{"compound": "hexagonal vanadium(II) selenide", "space_group": "No. 194", "method": "WC", "remark": "not the ground state", "magnetization M [μ_B/atom]": 1.03}
{"compound": "monoclinic CdMg2ZnO4", "space_group": "No. 6", "method": "PBEsol", "electron band mass [m_0]": 0.24}
{"compound": "lautite (CuAsS)", "space_group": "No. 62", "system": "cobalt on the copper site, 1 in 8", "method": "HSE06", "M_tot per cell [Bohr magnetons]": 2, "largest single-site spin moment (m_max) [Bohr magnetons]": 1.825}
{"compound": "trigonal Ti4BNS2", "space_group": "No. 164", "system": "neutral boron monovacancy, 32-atom cell, from the pure elements", "method": "PBEsol", "energy of formation [eV]": 1.76}